ordered Ti₂Sn₀.₅Si₀.₅C (#187), +1% [11-20] uniaxial strain, lateral dimensions fixed by hybrid DFT (HSE06) → computed energy band gap 0.00 eV
yttrium lutetium potassium fluoride YLuK₂F₈ (#123) by DFT (r2SCAN) (remark: doubtful: it includes the strain energy of another functional's geometry) → ΔH_f -3.96 eV/atom
HfPdNiGa (F-43m) by hybrid DFT (HSE06) → volume 15.1 Å^3/atom
Pt-Pb-Ga compound Pt₂PbGa₂ (#194) by hybrid DFT (HSE06) → density of states within about 0.2 eV of the Fermi energy 0.282 states/eV per atom
MgCdZnHgTe4 (Pmm2) by PBEsol+D3(BJ) → directionally averaged hole effective mass (harmonic mean) 0.208 m0
strontium scandium gold oxide Sr₂ScAuO₆ (#225) by DFT (PBEsol) → computed lowest direct bandgap 1.585 eV
AlB2As3 (P63mc) by DFT (r2SCAN) → cell parameter a 3.562 angstrom, lattice parameter c 18.14 angstrom, theoretical density 4.556 g/cc, average nearest-neighbour interatomic distance 2.142 angstrom
strontium calcium tin silicide Sr₆Ca₆SnSi₅ (#174), -0.75% (0001) biaxial strain by DFT (r2SCAN) → volume 30.9 Å^3/atom
ordered K₀.₂Na₀.₈Cl (#71) by hybrid DFT (HSE06) → incompressibility 23 GPa
ordered Hf₀.₂₅Zr₀.₂₅Ti₁.₅Ge (#38) by DFT (r2SCAN) → ΔH_f -0.69 eV/atom
C₁₈H₁₂Br₄ (#2), -1.2% (001) biaxial strain by rVV10 → volume 12.3 Å^3/atom
ordered Mg₀.₅Hg₀.₅S₀.₇₅Se₀.₂₅ (#166) by DFT (r2SCAN) → density of states within about 0.2 eV of the Fermi energy 0.150 states/eV per atom
ordered Hf₀.₅Zr₀.₅Si (#123), +3% [100] uniaxial strain by SevenNet-l3i5 (machine-learned potential) → E_strain 2.674 meV per atom, σ (uniaxial, tension positive) 1.513 GPa
Y-Ir-Pd compound Y₂IrPd₃ (#166), at p = 4 GPa by HISS → volume 17.9 Å^3/atom
Mg2YSbO6 (R3) by TASK (remark: doubtful) → directionally averaged hole effective mass (harmonic mean) 4.104 m0
yttrium titanium bromide YTiBr₆ (#225) by DFT-LDA → density of states within about 0.2 eV of the Fermi energy 0.694 states/eV per atom, DOS spin polarization near E_F 99.77 %, maximum local spin moment 0.809 μB
titanium manganese chromium oxide TiMnCrO₆ (#149) by DFT (r2SCAN) (remark: not the ground state) → cell parameter a 4.810 angstrom, lattice parameter c 4.309 angstrom, theoretical density 4.823 g/cc, average nearest-neighbour interatomic distance 1.899 angstrom
ordered TiReS₁.₅Te₂.₅ (#156) by PET-OMat-S (machine-learned potential) (remark: doubtful: it includes the strain energy of another functional's geometry) → ΔH_f -0.34 eV/atom
lanthanum bismuth indium oxide LaBiIn₂O₆ (#31), +1% (010) biaxial strain by DFT (PBEsol) → photon energy at which the absorption coefficient reaches 10 μm⁻¹ 3.256 eV, reflectance (589 nm) 19.76 %, RI at 589 nm 2.600, extinction coefficient k at 589 nm 0.000, RI at 193 nm 1.988, extinction coefficient k at 193 nm 1.403
CuAuBi2Te6 (Cm), +2.4% uniaxial strain along [001], other dimensions held by CHGNet 0.3.0 (machine-learned potential) (remark: doubtful: it relaxed to a cell whose proportions differ from the given one's by over 8%) → E_strain 1.632 meV per atom, σ (uniaxial, tension positive) 0.624 GPa
SnPtS₃Se (#6) by vdW-DF-cx (remark: doubtful: it includes the strain energy of another functional's geometry) → ΔH_f -0.58 eV/atom
ordered CrTa₀.₅Nb₀.₅C₂ (#160), R3m ordering, 30% unlike pairs by PET-OMat-S (machine-learned potential) → VRH shear modulus G 149.3 GPa, VRH Young's modulus 370.6 GPa, highest phonon frequency at q = 0 for the cell used in the calculation 653.9 cm⁻¹, E_rel (reference: R-3m ordering, 40% unlike pairs) -2.011 meV per atom, VRH Poisson's ratio 0.241, speed of sound (longitudinal, polycrystalline) 7.056 km/s
yttrium scandium gallium nitride YSc₄GaN₆ (#10) by DFT-LDA → computed energy band gap 0.20 eV
ordered In₀.₇₅Ga₀.₂₅As₀.₇₅Sb₀.₂₅ (#38) by hybrid DFT (HSE06) → lowest zone-centre optic mode frequency (negative when imaginary) 44.69 cm⁻¹